First-principles data

trigonal mercury gallium chloride HgGaCl [P3m1] by rev-vdW-DF2 => elastic stiffness c13 12.99 GPa, elastic stiffness c33 14.19 GPa, elastic stiffness c44 9.16 GPa, VRH Poisson's ratio 0.371, longitudinal wave velocity of the polycrystalline aggregate 1.847 km s⁻¹, transverse sound velocity v_t of the polycrystalline aggregate 0.835 km s⁻¹
trigonal MgKPCl6 [P312], under biaxial strain of +3.6% in the (10-10) plane, other dimensions fixed by PBEsol0 => calculated band gap 4.85 eV
Ta5Fe [P4/mmm], +1.2% biaxial strain in the (100) plane by PET-OMat-S (machine-learned potential) (remark: without LO-TO splitting) => highest phonon wavenumber at q = 0 (without LO–TO splitting) 213 cm⁻¹
monoclinic Al4GaInP2Sb4 [Cm] by r2SCAN => calculated E_g (direct) 1.117 eV
double perovskite YNaCs2I6 by HSE06 => volumetric mass density 4.045 g/cm3, mean nearest-neighbour (NN) spacing 3.292 angstrom, unit cell dimension a 12.32 angstrom, average of the 2 shortest interatomic distances from the I site 3.080 angstrom
trigonal beryllium cadmium zinc telluride Be2CdZn3Te6 [P3m1] by PBEsol (remark: without LO-TO splitting) => highest phonon wavenumber at q = 0 (without LO–TO splitting) 482 cm⁻¹
monoclinic MgBaB2O5 [C2], biaxial ε_∥ = +1%, (100) plane by HSE06 => cell volume per atom 13.5 Å³ per atom
orthorhombic Au4RbKCs2Se4 [Imm2], uniaxial [100] strain of -2% by r2SCAN => cell volume per atom 33.9 Å³ per atom
tetragonal LaLuScAg3 intermetallic [I4/mmm] by N12 => calculated band gap 0.00 eV
Al3NP2 [Imm2], at 5 GPa by WC (remark: doubtful: the gap is so narrow that the bands may be crossed or inverted) => calculated band gap 0.11 eV
rhombohedral lead cadmium selenide Pb3CdSe4 [R-3m] by SOGGA11 => cell volume per atom 27.1 Å³ per atom
rhombohedral Ti2V2Ru intermetallic [R-3m] by PBEsol => bulk modulus K 180 GPa
hexagonal scandium palladium zinc silicide Sc3Pd2Zn3Si [P-62m] by PET-OMAD-S (machine-learned potential) => cell volume per atom 16.6 Å³ per atom
orthorhombic NiLaON [Pmmm] by HSE03 => calculated band gap 0.00 eV
trigonal rubidium hexachlorostannate(IV) [P-3m1] by r2SCAN-L => E_f -1.67 eV per atom; vs lab value: Rb2SnCl6 (Fm-3m): formation enthalpy -1529 kJ/mol (single crystal, 298 K)
monoclinic rubidium aluminum telluride RbAlTe2 [C2/c] by HSE06 => calculated E_g (direct) 3.108 eV
cubic lutetium orthoniobate [F-43m] by WC => lowest zone-centre optic mode frequency (negative when imaginary) 37.66 cm⁻¹
orthorhombic Pt4Sc2YLaMg2 [C222] by vdW-DF-C09 => calculated band gap 0.00 eV
monoclinic Pb4Te4SeS [P2/m] by rVV10 => cell volume per atom 32.8 Å³ per atom
trigonal ZrHf3Se5Te3 [P3m1] by r2SCAN+rVV10 => volumetric mass density 7.130 g/cm3, mean nearest-neighbour (NN) spacing 2.745 angstrom, unit cell dimension a 3.826 angstrom, lattice parameter c 25.80 angstrom, average of the 6 shortest interatomic distances from the Zr site 2.789 angstrom
hexagonal TiRhSn intermetallic [P63/mmc] by PBEsol => room-temperature resistivity 24.5 μΩ·cm
NbIr2 [I4/mmm] by vdW-DF => cell volume per atom 16.6 Å³ per atom
tetragonal Ga2Se2Te [I41md] by B1WC => calculated E_g (direct) 2.635 eV
tetragonal copper aluminium disulphide [P-4m2] by SCAN+rVV10 => E_f -1.01 eV per atom